Calculated properties

sphalerite-type cadmium telluride, Sn_Te by r2SCAN+rVV10 with HSE06 band edges (remark: may be too deep) => zero phonon line (electron capture at charge +2) 1.03 eV, relaxation energy (electron capture at charge +2) 1.05 eV
bare (0001)-oriented ruthenium surface, C atom (in C5H4; bonded to H and 2 C, and to Ru of the surface; C-C 1.41 to 1.47 Å, C-surface Ru 2.46 Å; one of 2 alike) of the adsorbed product of the step C5H5* → C5H4* + H* (earlier: Cp is adsorbed alone), coverage 0.99 per nm² by r2SCAN+rVV10 (remark: the product may have lower forms) => bond length C-H 1.08 Å, height above the adsorbate-free surface's top heavy atom 2.3 Å
amorphous multicomponent oxide with In, Ga and Zn cations in a mole ratio of 3:1:1, Ga atom (bonded to 4 O; 2.98 Å from the defect) at interstitial H (charge -1; as H on metal; nearest metals Zn at 1.7 Å, In at 1.9 Å, Zn at 2.5 Å, Ga at 3.0 Å and In at 3.1 Å) by DFT-r2SCAN (remark: not checked against measurements; a learned potential made the glass; usually not the lowest form at this charge; without the cell's charged background, about 0.2 eV higher per unit of positive charge; with the core hole its sign may differ) => initial-state Ga 1s binding-energy shift (relative to its element's mean in the defect-free film) -0.15 eV, initial-state Ga 1s binding-energy shift (relative to the same atom without the defect) -0.20 eV
wurtzite AlN in P63mc, Ru on Al's site, charge +1, no free-carrier scattering, 1e20 defects/cm³ by r2SCAN + T-matrix and Boltzmann transport (remark: this method missed its lab check on dopants that give free carriers; the defect's scattering is probably a little low) => mean phonon-defect scattering rate from the force-constant change alone (2 THz) 0.44 ns⁻¹, mean phonon-defect scattering rate from the force-constant change alone (3 THz) 3.5 ns⁻¹, mean phonon-defect scattering rate from the force-constant change alone (4 THz) 38 ns⁻¹, mean phonon-defect scattering rate from the force-constant change alone (6 THz) 60 ns⁻¹, mean phonon-defect scattering rate from the force-constant change alone (8 THz) 75 ns⁻¹, mean phonon-defect scattering rate from the force-constant change alone (12 THz) 49 ns⁻¹
orthorhombic Si2CN4 (silicon carbodiimide nitride) in Aea2, Sb_Si by DD-RSH-CAM (remark: this charge state isn't settled) => distance from the Sb atom to its nearest neighbour, N (charge +1) 1.90 Å, displacement of the Sb atom from the lattice site (charge +1) 0.14 Å, distance from the Sb atom to its nearest neighbour, N (charge -1) 2.07 Å, displacement of the Sb atom from the lattice site (charge -1) 0.60 Å, distance from the Sb atom to its nearest neighbour, N (charge -2) 2.11 Å, displacement of the Sb atom from the lattice site (charge -2) 0.93 Å
the gas-phase dissociative ionization e⁻ + TaFCl2 → TaFCl⁺ + Cl + 2 e⁻ by B2GP-PLYP-D3(BJ)//ωB97X-D3(BJ) (remark: not checked against measurements; a ground state's spin is unsure) => thermochemical threshold energy at 0 K 12.78 eV
hydroxylated monoclinic HfO2(-111), with 2.3 terminal OH and 2.3 bridging OH per nm², F atom (in CHF; bonded to C) of reacted CF2 (split into CHF (with H from the slab, on O) and F (on Hf)), coverage 0.76 per nm² by PBEsol ΔSCF on r2SCAN+rVV10 geometries (remark: not checked against measurements; other products may be lower; less sure, as electrons probably drifted into a level that the hole pulls down) => core-level F 1s binding-energy shift (relative to F bonded to C in gaseous CF2) -2.01 eV
zinc-blende GaAs in F-43m, Li on Ga's site, charge -2, no free-carrier scattering, 1e20 defects/cm³ by PBEsol (partly with r2SCAN force constants) + T-matrix and Boltzmann transport (remark: the same calculation in r2SCAN missed its lab check on dopants that give free carriers; the defect's scattering is probably a little low; the change in the bonds probably reaches beyond the atoms calculated; from a small supercell, whose images affect the defect strongly) => reduction of the lattice thermal conductivity at 300 K 45 %, added thermal resistivity at 300 K 23 m K/kW
ZnInGaO4 in R3m, Ba on Ga's site by DFT-HSE06 (remark: the host's gap may be too narrow; not checked against measurements) => transition level above valence band (0/-1) 1.23 eV, transition level below conduction band (0/-1) 1.81 eV
gas-phase reaction GeCl3(NHEt) → GeHCl3 + HN=CHMe by transition-state theory on r2SCAN-D4//PBE0-D3(BJ) (remark: not checked against measurements) => log10 of the high-pressure rate constant in s⁻¹ (200 °C) -16.1, log10 of the high-pressure rate constant in s⁻¹ (300 °C) -11.0, log10 of the high-pressure rate constant in s⁻¹ (400 °C) -7.4
an extra Ga atom in amorphous AlN, charge +2, Fermi level at mid-gap, mean over cells' lowest sites by DD-PBE0 on r2SCAN geometries (remark: not checked against measurements; a learned potential made the glass; charge or spin leaves the guest in some cells) => solution energy (against a free Ga atom) -0.70 eV
gas-phase Br-loss channel [InF2Br]⁺ → [InF2]⁺ + Br by ωB97M-V//ωB97X-D3(BJ) (remark: not checked against measurements) => dissociation energy at 0 K 1.10 eV
bare (111)-oriented iridium surface, C atom (bonded to 2 O and C) of intact adsorbed EtCOOH, coverage 0.98 per nm² by r2SCAN+rVV10 => shortest bond length C-O 1.24 Å, longest bond length C-O 1.30 Å, bond length C-C 1.50 Å, height above the adsorbate-free surface's top heavy atom 3.1 Å
the gas-phase reaction [Sb(OtBu)3]2 → 2 Sb(OtBu)3 by ωB97M-V//PBE0-D3(BJ) (remark: not checked against measurements; the dimer is a loose pair) => dissociation enthalpy at 298 K 43.4 kJ/mol, Gibbs energy of reaction at 298 K and 1 bar -20 kJ/mol, Gibbs energy of reaction at 500 K and 1 bar -67 kJ/mol, Gibbs energy of reaction at 700 K and 1 bar -114 kJ/mol
Si(111), with one H on each top Si atom, after adsorbing 3.5 HF per nm², 1.15 nm² cell by rev-vdW-DF2//r2SCAN+rVV10 (remark: a rebuilt layer, which a real surface needn't reach; r2SCAN+rVV10 missed its lab check on level shifts) => shift of the vacuum level from the unmodified surface (against the potential deep in the slab) 0.47 eV
the gas-phase reaction Al(MeCp)I2 → AlHI2 + cyclo[C(CH2)CHCHCHCH] by r2SCAN-D4//PBE0-D3(BJ) (remark: the same calculation in ωB97M-V missed its lab check on main-group barriers; the saddle lies below the separated products; a bond opens before this saddle, over an unknown barrier) => activation enthalpy at 298 K (one step) 187.6 kJ/mol